At the DFT-r2SCAN level, the (10-1) surface of Mg5ZnO6 (C2/m) (ending in Mg5ZnO6 over Mg5ZnO6, from the bulk band edges) shows an ionization potential of 5.16 eV.

At the DFT-HSE06 level, a (100)-oriented surface of calcium titanosilicate (CaTiSiO5) (C2/c) (O-terminated, with O and CaTiSiO beneath, from the bulk band edges) shows an ionization potential of 8.16 eV.

At the DFT-HSE06 level, a (101)-oriented surface of lanthanum copper oxysulfide (LaCuOS) (P4/nmm) (La-terminated, with CuO beneath, from the bulk band edges) shows an ionization potential of 3.20 eV.

At the DFT-r2SCAN level, the (010) surface of NaMgF3 (Pnma) (ending in NaF over F, from the bulk band edges) shows an ionization potential of 8.10 eV.

According to DFT-r2SCAN, the (10-10) surface of CaMg5As4 (P-3m1) (ending in half a plane of Mg2As2 over half a plane of Mg2As2 and CaMg, from the bulk band edges) has an ionization potential of 5.12 eV.

At the DFT-HSE06 level, a (001)-oriented surface of strontium cobalt tungstate (Sr2CoWO6) (P21/c) (O-terminated, with 2 Sr beneath, from the bulk band edges) shows an ionization potential of 4.26 eV.

According to DFT-r2SCAN, an Ag3F6Mg(010) slab (P21/c) (terminated by half a layer of F, with half a layer of F, Ag, F, AgMg, F, Ag, 2 F, 2 F and Ag beneath, from the bulk band edges) has an ionization potential of 7.05 eV.

At the DFT-r2SCAN level, the (001) surface of X2-Y2SiO5 (C2/c) (ending in Y over O and O, from the bulk band edges) shows an ionization potential of 5.87 eV.

At the DFT-HSE06 level, a (100)-oriented surface of lutetium monosilicate (Lu2SiO5) (P21/c) (O-terminated, with LuO beneath, from the bulk band edges) shows an ionization potential of 7.22 eV.

At the DFT-HSE06 level, an ordered Ga0.25Al0.75P(210) slab (P-43m) (terminated by half a layer of GaAl, with 2 P beneath, from the bulk band edges) shows an ionization potential of 5.94 eV.

At the r2SCAN+rVV10 level, a P6Sn2Sr5(010) slab (Pbam) (Sr-terminated, with P beneath, from the bulk band edges) shows an ionization potential of 2.33 eV.

According to DFT-r2SCAN, a CdMgP4Si2(110) slab (I-4) (P-terminated, with CdSi beneath, from the bulk band edges) has an ionization potential of 5.79 eV.